DFT results

optB88-vdW gives barium incorporated on the potassium sublattice in KO4Br [I41/a, no. 88] (1 in 4) a calculated width of the largest electronic gap close to E_F of 1.834 eV and a calculated HOMO-LUMO energy gap ΔE_HL of 0.606 eV.

r2SCAN+rVV10 gives arsenic incorporated on the sulfur sublattice (site 3 of 3) in ordered WS1.5Te0.5 [P3m1, no. 156] (1 in 12) a calculated width of the largest electronic gap close to E_F of 0.342 eV and a calculated HOMO-LUMO energy gap ΔE_HL of 0.000 eV.